Calculated properties

SnSiO4 (space group I4_1md, #109) by mBJ → direction-averaged hole mass m_h (harmonic mean) 1.764 m_0
2H-silicon carbide, initially wurtzite by r2SCAN meta-GGA → relative total energy (Cm phase taken as zero) -298.6 meV per atom
RuRhCo2Al4 (space group Pmm2, #25), ε_[001] = +0.5%, uniaxial by MACE-MPA-0 (machine-learned potential) → E(ε) − E(0) 0.284 meV per atom, uniaxial stress (+ tensile, − compressive) 1.451 GPa
Be2BVO6 (space group R3, #146) by DFT (PBEsol) → calculated E_g 2.99 eV
WSiC2 (space group P3m1, #156) by DFT (PBEsol) (remark: without LO-TO splitting) → ω_max(Γ) 828 1/cm
AgGaSeTe (space group Fmmm, #69) by PET-OMat-S (machine-learned potential) → volume per atom 24.9 Å³ per atom
AlB3As4 (space group P-43m, #215) by r2SCAN meta-GGA → calculated E_g^dir 1.117 eV
Cu2PbO2 (space group C2/c, #15), sheared by +3.38% between the [001] and [010] axes by DFT (PBEsol) → E(ε) − E(0) 1.101 meV per atom, τ 0.705 GPa